First-principles data

monoclinic HfO2 (space group P21/c), In on Hf's site next to interstitial Cu, charge +1, spin 1/2, about C1 symmetry, nucleus: Hf with 7 O at 2.05 to 2.22 Å and 1 Cu at 2.58 Å, 2.58 Å from the atom with the most spin; DFT-HSE06 (remark: hardly checked against measurements for such a metal; the isotropic part lacks core polarization); ¹⁷⁷Hf principal hyperfine coupling constant (smallest in magnitude): -4.71 MHz; principal component of A(¹⁷⁷Hf) with the second-largest magnitude: -5.06 MHz; ¹⁷⁷Hf HFC principal value Aii (greatest in magnitude): -5.76 MHz
HfSiO4 (space group I41/amd), F on O's site next to Y on Hf's site, charge +1, spin 1/2, about Cs symmetry, nucleus: Hf with 8 O at 2.04 to 2.27 Å, 2.27 Å from the atom with the most spin; DFT-HSE06 (remark: the isotropic part lacks core polarization); ¹⁷⁷Hf principal hyperfine coupling constant (smallest in magnitude): -9.39 MHz; principal component of A(¹⁷⁷Hf) with the second-largest magnitude: -9.79 MHz; ¹⁷⁷Hf HFC principal value Aii (greatest in magnitude): -11.2 MHz